First-principles data

## C15H11CrNO3 (space group P-1)
r2SCAN+rVV10 results
effective mass of electrons: 11.00 m_e

## Cs2InVBr6 (space group Fm-3m)
r2SCAN+U+rVV10 results
effective mass of electrons: 39.00 m_e

## Tl3Ca2US6 (thallium calcium uranium sulfide) (space group #12)
r2SCAN+rVV10 results
effective mass of electrons: 5.00 m_e

## KBrF (space group #139)
r2SCAN+rVV10 results
effective mass of electrons: 1.40 m_e

## C14H14CdN4S2 (space group P21/c)
r2SCAN+rVV10 results
effective mass of electrons: 4.00 m_e

## C12H15BN2 (space group P21/m)
r2SCAN+rVV10 results
effective mass of electrons: 2.70 m_e

## TiVO3 (titanium vanadium oxide) (space group #148)
r2SCAN+U results
effective mass of electrons: 7.20 m_e

## BaBiO2Cl (space group #63)
r²SCAN results
effective mass of electrons: 0.90 m_e

## RbZn2P3O10 (space group #15)
r²SCAN results
effective mass of electrons: 0.54 m_e

## ThP2S6 (space group #84)
r2SCAN+rVV10 results
effective mass of electrons: 2.40 m_e

## C11H18N2Sn (space group P-1)
r2SCAN+rVV10 results
effective mass of electrons: 5.10 m_e

## Ba4OBr6 (space group #186)
r2SCAN+rVV10 results
effective mass of electrons: 0.57 m_e

## C3H10Cl2N2Pd (space group #57)
r2SCAN+rVV10 results
effective mass of electrons: 2.10 m_e

## Cu2ZrTeSeS (space group C2/m)
r²SCAN results
effective mass of electrons: 0.89 m_e

## Co2(SeO3)F2 (space group #62)
r2SCAN+U results
effective mass of electrons: 21.00 m_e

## Cs3B3O4(OH)4·2H2O (space group #36)
r²SCAN results
effective mass of electrons: 0.53 m_e

## Na2Y2HfSe6 (sodium yttrium hafnium selenide) (space group #12)
r2SCAN+rVV10 results
effective mass of electrons: 0.59 m_e

## PbGe2I6 (space group #166)
r2SCAN+rVV10 results
effective mass of electrons: 0.39 m_e

## Cd2P2O7·2H2O (space group P-1)
r²SCAN results
effective mass of electrons: 0.48 m_e

## Sc2Cl3 (space group C2/m)
r2SCAN+rVV10 results
effective mass of electrons: 2.90 m_e

## Ba2PaAmO6 (space group R-3m)
r²SCAN results
effective mass of electrons: 11.00 m_e

## SnB4S7 (space group #31)
r²SCAN results
effective mass of electrons: 0.68 m_e

## Cs2NpBr5Cl (space group #107)
r2SCAN+rVV10 results
effective mass of electrons: 12.00 m_e

## orthorhombic LiGaS2
r²SCAN results
effective mass of electrons: 0.45 m_e

## Ba3SnP4 (space group Pnma)
r2SCAN+rVV10 results
effective mass of electrons: 0.64 m_e

## Ba4PtTi3O12 (barium platinum titanium oxide) (space group #156)
r²SCAN results
effective mass of electrons: 3.00 m_e

## Li13P4N10Cl3 (space group #225)
r²SCAN results
effective mass of electrons: 0.70 m_e

## PaPdGeH (space group P3m1)
r²SCAN results
effective mass of electrons: 5.20 m_e

## RbSi (rubidium silicide) (space group #218)
r²SCAN results
effective mass of electrons: 1.30 m_e

## La3YN4 (lanthanum yttrium nitride) (space group #221)
r²SCAN results
effective mass of electrons: 0.23 m_e

## MnSc2UO8 (manganese scandium uranium oxide) (space group #65)
r2SCAN+U results
effective mass of electrons: 2.20 m_e

## Ba3MgRe2N6 (barium magnesium rhenium nitride) (space group #164)
r²SCAN results
effective mass of electrons: 0.90 m_e